V(PO4)F (space group C2/c), (11-1) surface, ending in half a plane of O over P, half a plane of O and 2 O, from the bulk band edges by r²SCAN+U => electron affinity 8.41 eV
GaN, germanium interstitial migration, wurtzite, q=+4 by RPA+ on HSE06's orbitals (remark: In r2SCAN a form with the displaced host atom further from the guest, or the host further rearranged, lies up to 0.5 eV below the lowest compact form; this method missed its lab check) => migration barrier (within the (0 0 1) plane) 1.92 eV
Mg2OSe (space group Pmmn), Se_O by r²SCAN with HSE06 band edges => transition level above valence band (+1/0) 0.51 eV, transition level below conduction band (+1/0) 3.06 eV
(100)-oriented YbSb2S4 surface (space group Pnma), top layer S, then YbS and Sb by r²SCAN => surface energy 0.20 J/m²
Au2Se4O11 (space group C2/c) by r²SCAN with HSE06 band edges (remark: only lower bounds) => p type limit above valence band 0.73 eV
B-Ta2O5 (space group C2/c), Pt_Ta by r²SCAN with HSE06 band edges => transition level above valence band (-2/-3) 3.99 eV, transition level below conduction band (-2/-3) 0.71 eV
Ba2BiInS5 (space group Cmc21), Bi on In's site by DD-RSH-CAM (remark: further charges may be stable) => transition level above valence band (+1/0) 0.49 eV, transition level below conduction band (+1/0) 2.12 eV
AlLaO3, vacancy-mediated oxygen self-diffusion, rhombohedral, q=+2 by RPA+ on HSE06's orbitals (remark: not checked against measurements) => migration barrier (one hop, over the second shortest distance, 2.70 Å) 0.79 eV
ZrNi2Al5 (space group I4/mmm), (101) surface, ending in Al over Al and Ni by r²SCAN => work function 4.29 eV
(100)-oriented PdMgSi surface (space group P2_1/c), top layer Pd, then MgSi by r²SCAN => tensile surface stress averaged over directions 0.7 N/m
HgZnS2 (space group Pmn21), Ni on Zn's site, in the growth that favours it most by r²SCAN with HSE06 band edges (remark: further charges may be stable) => formation energy with Fermi level at valence band top (charge +2) 1.17 eV, formation energy with Fermi level at valence band top (charge +1) 0.20 eV, formation energy with Fermi level at valence band top (charge 0) 0.38 eV, formation energy with Fermi level at valence band top (charge -1) 1.89 eV, formation energy with Fermi level at valence band top (charge -2) 4.22 eV
(10-10)-oriented Al2PtHf6 surface (space group P-62m), top layer a half-occupied layer of Hf, then Hf2Pt by r²SCAN => work function 3.85 eV
(113)-oriented MgCu2SiSe2S2 surface (space group Fmm2), top layer Se, then Si, from the bulk band edges by HSE => electron affinity 3.54 eV
L-Mg2NF, S_F by r²SCAN with HSE06 band edges (remark: further charges may be stable) => emission width at 300 K (electron capture at charge 0) 0.58 eV
(001)-oriented MoCrO4F surface (space group P4/nmm), top layer CrO4F, then 2 Mo, from the bulk band edges by HSE => electron affinity 4.19 eV
(110)-oriented GaCuTeSe surface (space group I2_12_12_1), top layer CuGaSe2, then CuGaTe2, from the bulk band edges by r²SCAN+rVV10 => electron affinity 4.40 eV
(010)-oriented WHfMn2O8 surface (space group Cmmm), top layer 2 O, then Mn2HfWO4, from the bulk band edges by HSE => electron affinity 5.10 eV
(201)-oriented In2GeSe4 surface (space group C2/m), top layer Se, then Se and In, from the bulk band edges by HSE => electron affinity 4.59 eV
Ti3HfBa4O12 (space group I4mm), vacancy-mediated barium self-diffusion, ion charge: 2, path: the easiest by r²SCAN on a learned potential's paths => migration barrier 4.67 eV
Mg0.75Ni1.25GeO4 (space group Fd-3m), random substitutional alloy by r²SCAN+U => mixing energy -6.0 meV/atom, interaction parameter -0.089 eV per shared site, density 5.42 g/cm³, volume above Vegard's law -0.1 %
FePt4 (space group I4/m), (101) surface, ending in half a plane of Fe over Pt by r²SCAN => surface energy 1.97 J/m²
SrZr6O2F22 (space group P63mc), self-trapped hole by r²SCAN (remark: The perfect crystal gains by a distortion that a defect or a carrier set off in another calculation, so it is probably unstable at 0 K, and these numbers are for the undistorted form) => trapping energy 1.86 eV, level above valence band 3.68 eV, distortion energy 1.82 eV
C14H6K2O18Tb2 (space group P-1), V_C, crystallographic site 2i, (x, y, z) = (0.47, 0.66, 0.96) by r²SCAN+rVV10 with HSE06 band edges (remark: further charges may be stable) => zero phonon line (electron capture at charge +1) 3.54 eV, relaxation energy (electron capture at charge +1) 0.77 eV, mean phonon energy (electron capture at charge +1) 116 meV, classical barrier to nonradiative capture (electron capture at charge +1) 2.50 eV, emission peak if radiative (electron capture at charge +1) 2.77 eV, emission width at 300 K (electron capture at charge +1) 0.71 eV
Mo2C (space group Pbcn), dilute P solute by r²SCAN (remark: it replaces C; with a chemical potential of -0.4 eV for the replaced atom) => heat of solution from its element 1.11 eV
baddeleyite-type HfO2, Ca_Hf–C_O pair by r²SCAN => binding energy (positive if they attract) (C_O(+4) + Ca_Hf(-2) → C_O–Ca_Hf(+2)) 2.57 eV, binding energy (positive if they attract) (C_O(+2) + Ca_Hf(-2) → C_O–Ca_Hf(0)) 1.66 eV, binding energy (positive if they attract) (C_O(+1) + Ca_Hf(-2) → C_O–Ca_Hf(-1)) 0.99 eV, binding energy (positive if they attract) (C_O(-1) + Ca_Hf(-2) → C_O–Ca_Hf(-3)) -0.53 eV, binding energy (positive if they attract) (C_O(-2) + Ca_Hf(-2) → C_O–Ca_Hf(-4)) -1.60 eV
(100)-oriented A15 V3As surface, top layer a half-occupied layer of V, then V2As by r²SCAN => work function 3.78 eV
(0001)-oriented CrSrTeO6 surface (space group P312), top layer a half-occupied layer of Sr, then 3 O, from the bulk band edges by r²SCAN => electron affinity 2.73 eV
BaInAlF6 (space group P3m1), (11-20) surface, ending in 2 F over BaInAlF2, from the bulk band edges by HSE => ionization potential 6.17 eV
Ti2NbBi (space group P4/mmm), (001) surface, ending in half a plane of Bi over Ti by r²SCAN => surface energy 1.01 J/m²
In3AsSe3 (space group Cm), Sb_Se, Wyckoff position 2a (0.68, 0, 0.53) by HSE (remark: further charges may be stable) => transition level above valence band (0/-1) 0.38 eV, transition level below conduction band (0/-1) 0.52 eV
HfSiO4 (space group I4_1/amd), platinum interstitial migration, zircon-type, q=0 by HSE => migration barrier (along [0 0 1]) 0.77 eV
(001)-oriented ZnN6 surface (space group P2_1/c), top layer N, then N, N (out of 3 N), N, 2 N (out of 3 N), Zn and N by r²SCAN+rVV10 => outer atoms move out from slab middle (N) -0.01 Å